DFT results

Cu(100) slab, initially bare, with O surface coverage of 7.9 atoms per square nanometre (simulation cell with a 1.01 nm² cross-section parallel to the surface) was studied in rev-vdW-DF2//r²SCAN+rVV10 (remark: r2SCAN+rVV10 missed its lab check on level shifts), where its Φ equals 5.48 eV and its change in work function from the unmodified surface equals 0.72 eV.

Within RPBE on rescaled r²SCAN geometries, a freestanding 0.72-nm-thick (100)-oriented thin film of NiAl (#221) (5 atomic planes, top and bottom surfaces terminated by aluminum) (remark: this method missed its lab check on elements' work functions) is found to have a work function Φ of 3.84 eV.

A free-standing 0.67 nm thick (111) film of Ir (Fm-3m) (3 atomic layers, with 7.8 H atoms/nm² adsorbed in an ordered layer on the top face) was studied in r2SCAN (remark: this method missed its lab check on elements' work functions), where its (Φ_top + Φ_bottom)/2 equals 5.41 eV.

layer of Si adatoms on the (111) surface of Mo (1.2 nm² of surface per periodic cell) was studied in rev-vdW-DF2, where its surface work function at 8.3 adsorbates/nm² equals 4.99 eV, its average Bader charge per adsorbate at a coverage of 8.3 nm⁻² equals -0.27 e, its surface work function at 11.6 adsorbates/nm² equals 4.86 eV, its average Bader charge per adsorbate at a coverage of 11.6 nm⁻² equals -0.17 e, its surface work function at 14.1 adsorbates/nm² equals 4.78 eV and its average Bader charge per adsorbate at a coverage of 14.1 nm⁻² equals -0.14 e.